Simulation summary

Q: What does HSE06+SOC give for hole carriers in C9H6O7Sr (P-1, triclinic)?
A: The thermopower S with 1e+18 carriers/cm³ at 300 K is 692 uV/K, the thermopower S with 1e+19 carriers/cm³ at 300 K is 494 uV/K, the thermopower S with 1e+20 carriers/cm³ at 300 K is 297 uV/K and the thermopower S with 1e+21 carriers/cm³ at 300 K is 111 uV/K.

Q: What does r²SCAN give for Hf2ZrPt4Sb4 (I-42m, tetragonal)?
A: The vib. free energy (50 K) is 25 meV per atom, the vib. free energy (100 K) is 20 meV per atom, the vib. free energy (200 K) is -2 meV per atom, the vib. free energy (298 K) is -36 meV per atom, the vib. free energy (600 K) is -184 meV per atom and the vib. free energy (1000 K) is -439 meV per atom.

Q: What does r²SCAN give for Zr2InN (P63/mmc) (at 300 K)?
A: The median speed of heat-carrying phonons along the lowest-κ direction is 2.6 km/s and the median lifetime of heat-carrying phonons along the direction of lowest thermal conductivity is 28 ps.

Q: What does r2SCAN+SOC give for hole carriers in CdAlAsSe (R3m, rhombohedral)?
A: The peak relaxation-time-normalized power factor at 300 K with S at least 100 μV K⁻¹ in absolute value is 6.3 ×10¹⁰ W/(m K² s) and the peak relaxation-time-normalized power factor at 600 K with S at least 100 μV K⁻¹ in absolute value is 24 ×10¹⁰ W/(m K² s).

Q: What does r2SCAN+SOC give for alpha-Mg3Bi2 (P-3m1, trigonal) (remark: The undoped crystal's own electrons and holes change the coefficient by 10 μV/K or more up to 10²⁰ per cm³ at 300 K, up to 10²⁰ at 600 K and up to 10²⁰ at 900 K, and the second set's often at heavier doping and lower temperature too. Those values, of which some even have their sign reversed, hang on the overlap, and on giving electrons and holes the same relaxation time. r2SCAN can close a real gap. HSE06 gives these bands no gap)?
A: The thermopower of the undoped material at 300 K assuming DOS-proportional scattering is -45 uV/K, the thermopower of the undoped material at 600 K assuming DOS-proportional scattering is -55 uV/K and the thermopower of the undoped material at 900 K assuming DOS-proportional scattering is -52 uV/K.

Q: What does r2SCAN and r2SCAN+rVV10 give for Bi2SeS2 (R-3m)?
A: The highest polar LO phonon frequency is 255 cm⁻¹.

Task: estimate the r2SCAN+SOC result for E-phase TiNiSi (remark: The undoped crystal's own electrons and holes change the coefficient by 10 μV/K or more up to 10²¹ per cm³ at 300 K, up to 10²¹ at 600 K and up to 10²¹ at 900 K, and the second set's often at heavier doping and lower temperature too. Those values, of which some even have their sign reversed, hang on the overlap, and on giving electrons and holes the same relaxation time. HSE06 gives these bands no gap).
Answer: intrinsic Seebeck coefficient at 300 K -26 uV/K, intrinsic Seebeck coefficient at 600 K -30 uV/K and intrinsic Seebeck coefficient at 900 K -32 uV/K

Q: What does r²SCAN give for SrTaO2N (Cc, monoclinic)?
A: The highest polar LO phonon frequency is 1017 cm⁻¹.

Q: What does r2SCAN+SOC give for IrGa2 (Cmcm, orthorhombic) (remark: The undoped crystal's own electrons and holes change the coefficient by 10 μV/K or more up to 10²¹ per cm³ at 300 K, up to 10²¹ at 600 K and up to 10²¹ at 900 K, and the second set's often at heavier doping and lower temperature too. Those values hang on the overlap, and on giving electrons and holes the same relaxation time. HSE06 gives these bands no gap)?
A: The thermopower of the undoped material at 300 K assuming DOS-proportional scattering is 1 uV/K, the thermopower of the undoped material at 600 K assuming DOS-proportional scattering is 4 uV/K and the thermopower of the undoped material at 900 K assuming DOS-proportional scattering is 8 uV/K.

Q: What does r²SCAN give for Sr3LaAl3TaO12 (Amm2, orthorhombic) (remark: has imaginary modes)?
A: The wavenumber of the most imaginary phonon mode is -88 cm⁻¹.

Q: What does r²SCAN give for BaAgScS3 (P21/m) (remark: without LO-TO splitting)?
A: The maximum zone-center phonon frequency (no LO-TO splitting) is 304 cm⁻¹.

Q: What does r2SCAN+rVV10 and r2SCAN give for Ag2In2Se3S (C2)?
A: The max. energy harvesting FoM is 1.9 GPa.

Q: What does r²SCAN give for ordered Ba0.5Sr0.5TiO3 (I4mm, tetragonal)?
A: The m_h* (Fröhlich model) is 1.7 m_0 and the m_e* (Fröhlich model) is 0.84 m_0.

Task: estimate the r²SCAN result for full-Heusler Fe2TiGe (calculated at 600 K).
Answer: 50% quantile of the κ_L-weighted phonon frequency distribution 168 cm⁻¹ and 90% quantile of the κ_L-weighted phonon frequency distribution 281 cm⁻¹

Task: estimate the r2SCAN+rVV10 result for CaC2S2O6F6 (R-3).
Answer: c_V(298 K) 0.798 J g⁻¹ K⁻¹

Q: What does r²SCAN give for CaMgPt (Pnma, orthorhombic)?
A: The % change in a per 1% change in cell volume is 0.35, the axial strain ε_b (%) at a volume strain of 1% is 0.32 and the percentage change in lattice constant c for a volume change of 1% is 0.32.

Q: What does r2SCAN+rVV10 give for Hg3ZrS2Cl6 (P21/c)?
A: The root-mean-square displacement of Hg along one axis at 298 K is 0.157 angstrom, the root-mean-square displacement of Zr along one axis at 298 K is 0.120 angstrom, the root-mean-square displacement of S along one axis at 298 K is 0.140 angstrom and the root-mean-square displacement of Cl along one axis at 298 K is 0.166 angstrom.

Task: estimate the r²SCAN result for Ca2LaVN4 (Pmn21, orthorhombic).
Answer: static dielectric constant 15.7

Task: estimate the r2SCAN+SOC result for electron transport in Zr2ON2 (P1, triclinic).
Answer: thermopower S with 1e+18 carriers/cm³ at 300 K -448 uV/K, thermopower S with 1e+19 carriers/cm³ at 300 K -254 uV/K, thermopower S with 1e+20 carriers/cm³ at 300 K -92 uV/K and thermopower S with 1e+21 carriers/cm³ at 300 K -20 uV/K

Task: estimate the r²SCAN result for Pb2VO2F5 (P-1).
Answer: static dielectric constant 25.1

Q: What does r2SCAN+U give for Ba3Fe2O6 (I4/mmm, tetragonal) (calculated at 300 K)?
A: The force from third-order IFCs as % of that from second-order IFCs at classical thermal displacements is 17, the percentage contribution of four-phonon processes to the scattering of heat-carrying phonons is 5 and the percentage of lattice thermal conductivity from wave-like tunnelling is 8.

Q: What does HSE06+SOC give for electron transport in TiRuRhGa (F-43m, cubic)?
A: The thermopower S with 1e+18 carriers/cm³ at 300 K is -36 uV/K, the thermopower S with 1e+19 carriers/cm³ at 300 K is -263 uV/K, the thermopower S with 1e+20 carriers/cm³ at 300 K is -222 uV/K and the thermopower S with 1e+21 carriers/cm³ at 300 K is -61 uV/K.

Q: What does r2SCAN+SOC give for HfTi2Ni4Sb4 (I-42m, tetragonal) (remark: The undoped crystal's own electrons and holes change the coefficient by 10 μV/K or more up to 10¹⁸ per cm³ at 600 K and up to 10¹⁹ at 900 K, and the second set's often at heavier doping and lower temperature too. Those values, of which some even have their sign reversed, hang on the gap, and on giving electrons and holes the same relaxation time. HSE06 gives these bands a gap of 0.88 eV)?
A: The intrinsic S_aa(600 K) is 139 uV/K, the intrinsic S_aa(900 K) is 4 uV/K, the Seebeck coefficient S_c of the undoped material at 600 K is -307 uV/K and the Seebeck coefficient S_c of the undoped material at 900 K is -241 uV/K.

Q: What does r2SCAN+U give for Rh2O3(II)-type Fe2O3 (Pbcn, orthorhombic) (calculated at 600 K)?
A: The phonon thermal conductivity in the a direction inside one 100 nm grain is 3.6 W m-1 K-1, the b-axis lattice thermal conductivity of a single 100 nm grain is 3.9 W m-1 K-1 and the lattice thermal conductivity along the c axis within a single 100 nm grain is 3.7 W m-1 K-1.